## α-cristobalite SiO2(101) at a hydroxyl coverage of 4.9 nm⁻² (one OH per silanol Si), reaction O-SiCl3* + N2H4 → O-SiCl2(NHNH2)* + HCl (co-reactant's ligand exchange; following O-H* + SiCl4 → O-SiCl3* + HCl; the grafted Si is bonded to one O of the surface), 1.63 nm² cell
rev-vdW-DF2//r²SCAN+rVV10 results
remark: r2SCAN+rVV10 missed its lab check on barriers; a lower path may exist
energy barrier relative to the adsorbed reactants: 0.69 eV
ΔETS (vs. separated reactants): -0.28 eV
E(TS) − E(adsorbed products): 0.14 eV
overall Ea (max. rise from any state to a later state, incl. desorption): 0.99 eV